{"compound": "hexagonal La2O3 with a bare (0001) surface", "system": "Cl atom (in Cl2HSi; bonded to Si, and to La of the surface; one of 2 alike) of reacted SiHCl3 (split into Cl2HSi (on La and O) and Cl (on La)), adsorbed at an areal density of 0.83/nm²", "method": "r²SCAN ΔSCF on r²SCAN+rVV10 geometries", "remark": "not checked against measurements; other products may be lower", "Cl 2p3/2 binding-energy shift excluding final-state relaxation, relative to Cl bound to Si in gaseous SiHCl3 [eV]": -0.68}